Calculated properties

| Crystal | Space group | System | Theory | Remark | Specific surface energy [J/m2] |
|---|---|---|---|---|---|
| (11-1) Cu₂WS₇ surface | Cm, #8 | - | r2SCAN+D4 | perhaps lowered by a distortion | 0.50 |
| (010) LaMnThOsO₇ surface | Imm2, #44 | - | r2SCAN+U | perhaps lowered by a distortion | 1.14 |
| (001) ScHg₂Sn surface | I4/mmm, #139 | - | r2SCAN+rVV10 | perhaps lowered by a distortion | 0.79 |
| HfNbMn3Al | P63mc | (10-10) surface | r2SCAN | - | 2.25 |
| (110) Cd₃InCr₈AsSe₃S₁₂ surface | Pm, #6 | - | r2SCAN | may be polar | 0.71 |
| Li2GaGe | P-3m1 | (0001) surface | PBEsol | - | 0.40 |
| NaSrNbVO6 | P21 | (010) surface | r2SCAN | - | 0.96 |
| (31-42) Th₃BiSb₃ surface | R3c, #161 | - | r2SCAN+rVV10 | - | 1.14 |
| (101) Li₂Hf₂IrPtAlSn surface | I2₁2₁2₁, #24 | - | r2SCAN | - | 1.80 |
| (102) ZrNbFe₂Co₂Ga₂ surface | P-4m2, #115 | - | r2SCAN+rVV10 | - | 2.54 |
| orthorhombic CaCl2 | Pnnm | (210) surface | r2SCAN | - | 0.30 |
| (012) TaIrSi surface | Pnma, #62 | - | r2SCAN | - | 2.64 |
| (110) HfSb surface | P2₁3, #198 | - | PBEsol | - | 1.40 |
| Sc4As3 | P4/nmm | (110) surface | r2SCAN+rVV10 | - | 1.08 |
| (110) Mn₃CoPd₂ surface | P4/mmm, #123 | - | r2SCAN | - | 1.79 |
| (112) SrGdMnCrO₆ surface | P2₁, #4 | - | r2SCAN+U | may be polar | 1.45 |